Calculated properties

When a neutral Se interstitial in In3SbSe2 (space group I4/mmm) (30-atom cell, from the pure elements) is calculated with DFT (PBEsol) (remark: doubtful), the formation energy is 1.53 eV.
When BaRhIn$_2$ (space group Cmcm, No. 63) is calculated with r2SCAN meta-GGA, the average DOS within approximately ±0.2 eV of the Fermi level is 0.478 states/eV per atom.
When the (100) facet of chromium(III) phosphide (CrP) (space group I4$_1$md, No. 109) (slab thickness = 10.5 Å) is calculated with DFT (PBEsol) (remark: doubtful), the nearest-neighbor distance averaged over all atoms is 2.288 Å, the film thickness t from the outermost nuclear positions is 9.297 Å and the shortest interatomic contact is 2.250 Å.
When TiMo$_2$NbTe$_8$ (space group Pmm2, No. 25) is calculated with optB88-vdW (remark: doubtful: it includes the strain energy of another functional's geometry), the heat of formation is -0.35 eV atom⁻¹.
When Ge$_2$S$_2$SeTe (space group Pm, No. 6) is calculated with rev-vdW-DF2, the volume is 22.9 Å³ per atom.
We ran HSE12s on NaTaN$_2$ (space group I-42d, No. 122) and found that its average electron effective mass is 0.70 mₑ.
When La$_4$Ir$_2$Rh (space group C2/m, No. 12) is calculated with DFT (PBEsol), the volume is 27.4 Å³ per atom.
When a Pt-for-Sn substitution (PtSn) in NiAs-type SnCu (1 of 16 replaced) is calculated with DFT-LDA, the average DOS within approximately ±0.4 eV of the Fermi level is 0.360 states/eV per atom.
When Hf4TiVN4 (space group Cm) is calculated with SCAN, the calculated energy band gap is 0.00 eV.
We ran DFT (PBEsol) on the (100) Zn$_3$STe$_2$ surface (space group Imm2, No. 44) (slab thickness = 12.4 Å) and found that its IP is 5.42 eV.
When the (010) surface of Pt5AgZn6 (space group Cmmm) (12.0 Å film) is calculated with r2SCAN meta-GGA, the work function is 4.81 eV.
We ran r2SCAN+D3(BJ) on ZrSn$_2$TiTe$_8$ (space group C2/m, No. 12) and found that its calculated density is 6.154 g/cc, its nearest-neighbor distance averaged over all atoms is 2.845 Å, its a-axis length is 14.15 Å, its lattice parameter b is 7.874 Å, its cell length c is 8.090 Å and its lattice angle β of the conventional cell is 123.2 °.
We ran HISS on the (101) CaPd$_4$In$_2$ surface (space group I4/mcm, No. 140) (slab thickness = 11.6 Å) and found that its work function is 3.92 eV.
When neutral interstitial C (C$_{i}$) in Ru$_3$Co (space group P-6m2, No. 187) (Co-rich environment, 36 atoms per supercell) is calculated with PET-OMat-S (machine-learned potential), the formation energy is 0.69 eV.
When a Mn-for-Cr substitution (MnCr) in Ti$_2$Cr$_2$AlC$_3$ MAX phase (x_Mn = 25%) is calculated with r2SCAN meta-GGA (remark: doubtful), the cell length c is 22.69 Å.
We ran HSE06 hybrid DFT on AgZnInTe$_3$ (space group Cm, No. 8) and found that its shortest interatomic contact is 2.627 Å.